DFT results

MnAuSn (F-43m) by DFT-r2SCAN → volume 21.3 Å^3/atom
Mg3In4Sn (C2/m) by DFT-r2SCAN → volume 23.8 Å^3/atom
triclinic Cs2PSe5 (No. 2) by r2SCAN+rVV10 → volume 34.6 Å^3/atom
rhombohedral As2PSb (No. 160) by r2SCAN+rVV10 → volume 22.6 Å^3/atom